{"compound": "barium orthothiosilicate (Ba2SiS4)", "space_group": "Pnma", "system": "(001) slab", "method": "DFT-r2SCAN", "surface energy [J/m²]": 0.3}
{"compound": "CuHfGe", "space_group": "Pnma", "system": "(210) slab", "method": "DFT-r2SCAN", "surface energy [J/m²]": 1.6}
{"compound": "Sn3Pd7Mn2", "space_group": "I4/mmm", "system": "(116) slab", "method": "DFT-r2SCAN", "surface energy [J/m²]": 1.1}
{"compound": "HfZr2C2", "space_group": "Fddd", "system": "(013) surface", "method": "DFT-r2SCAN", "surface energy [J/m²]": 1.9}
{"compound": "FeV20Si4C7", "space_group": "Cmm2", "system": "(130) slab", "method": "DFT-r2SCAN", "surface energy [J/m²]": 3.0}
{"compound": "ZnCd2O3", "space_group": "Imm2", "system": "(100) slab", "method": "DFT-r2SCAN", "surface energy [J/m²]": 0.9}
{"compound": "Mn4Zr3Si4", "space_group": "Immm", "system": "(001) slab", "method": "DFT-r2SCAN", "surface energy [J/m²]": 2.1}
{"compound": "PtMo24W7", "space_group": "Fm-3m", "system": "(110) slab", "method": "DFT-r2SCAN", "surface energy [J/m²]": 3.0}
{"compound": "InMgCuTe3", "space_group": "Cm", "system": "(100) slab", "method": "r2SCAN+rVV10", "remark": "may be polar", "surface energy [J/m²]": 0.5}
{"compound": "Zr6ZnGa", "space_group": "P4/mmm", "system": "(113) surface", "method": "DFT-r2SCAN", "surface energy [J/m²]": 1.8}
{"compound": "Ni2La3B2N3", "space_group": "I4/mmm", "system": "(110) slab, no spin", "method": "DFT-r2SCAN", "surface energy [J/m²]": 1.1}
{"compound": "PbZr2C", "space_group": "P63/mmc", "system": "(0001) slab", "method": "r2SCAN+rVV10", "surface energy [J/m²]": 1.8}
{"compound": "Ta18HgGe11", "space_group": "C2", "system": "(31-1) surface", "method": "DFT-r2SCAN", "surface energy [J/m²]": 1.8}
{"compound": "Cu3SbTe4", "space_group": "I-42m", "system": "(102) surface", "method": "DFT-r2SCAN", "surface energy [J/m²]": 0.3}
{"compound": "Al2Mg2O5", "space_group": "Ima2", "system": "(301) slab", "method": "DFT-r2SCAN", "remark": "perhaps lowered by a distortion", "surface energy [J/m²]": 1.4}
{"compound": "HgAg2GeSe3S", "space_group": "Pmn21", "system": "(120) slab", "method": "r2SCAN+rVV10", "remark": "perhaps lowered by a distortion", "surface energy [J/m²]": 0.3}